Simulation summary

Formula  Case  Method  Remark  BE(Zr 3d5/2) relative to E$_{vac}$ of the surface prior to adsorption (single-line experimental calibration) [eV]
monoclinic ZrO$_2$($\bar{1}$11) hydroxylated to 4.5 bridged OH groups/nm²  surface Zr atom (bonded to 6 O, and to N of the adsorbate; 1.3 Å below the adsorbate-free surface's top heavy atom) beside the adsorbed product of the step O-H* + O-Hf(NEtMe)3* → (O)2Hf(NEtMe)2* + HNEtMe (earlier: Hf(NEtMe)4 binds at O-H and loses NEtMe as HNEtMe), coverage 0.75 per nm²  PBEsol ΔSCF on r2SCAN+rVV10 geometries  its lab check passed, but had no case like this; its calibration, in a metal, may not carry over; the product may have lower forms; less sure for a transition metal in a compound  185.68